Sc4Pd4SnPb [No. 83]
functional: DFT (LDA)
remark: doubtful: it includes the strain energy of another functional's geometry
mixing energy relative to Sc2Pd2Sn and Sc2Pd2Pb in the P4/mbm structure: -0.655 meV atom⁻¹